Simulation summary

uncovered (10-10) surface of hexagonal wurtzite-type ZnO, ordered monolayer of the alcohol C8H18O (R-OH → RO* + H*, R = octyl, H* on a surface anion) / rev-vdW-DF2 (remark: not checked against measurements; a small difference, which magnifies errors; at one density or more, protons moved, so the layer isn't quite the equation's product) / reaction energy per added molecule (on going from 2.98 to 3.98 per nm², negative if favourable) -2.0 eV / reaction energy per added molecule (on going from 3.98 to 4.47 per nm², negative if favourable) -1.8 eV